DFT results

DFT-PBEsol run on CuZnPCl, 2D form finished: average DOS within approximately ±0.2 eV of the Fermi level = 0.954 states/eV per atom, spin polarisation near the Fermi level = -58.26 %, maximum site-projected spin moment = 0.213 μB
DFT-r2SCAN run on hexagonal La₂ZrN₂S₂ (space group P6̄m2) finished: a-axis lattice constant = 3.714 Å, length of lattice vector c = 12.07 Å, mass density = 5.310 g cm⁻³, mean NN distance = 2.510 Å
rigid-ion Morse (force field) run on SnSiO4 (space group Cmmm) (remark: without LO-TO splitting) finished: highest Γ-point phonon frequency = 939 cm-1
DFT-PBEsol run on tetragonal ZrVTe₈ (space group P422) finished: average DOS within approximately ±0.2 eV of the Fermi level = 0.381 states/eV per atom, spin polarisation near the Fermi level = 17.03 %, maximum site-projected spin moment = 0.626 μB